Calculated properties

Q: What does r2SCAN+rVV10 give for an N atom (bonded to O of the surface) of reacted NF3 (split into NO (with O from the slab, with no bond to the surface) and 3 × F (on Zn)) on fluorinated ZnO(10-10) surface of wurtzite, 11.9 F per nm² (surface coverage 0.75 nm⁻²) (remark: the surface is metastable, as it has a lower form; other products may be lower)?
A: The N–O bond length to the surface is 1.09 Å and the height above the topmost non-hydrogen atom of the adsorbate-free surface is 0.7 Å.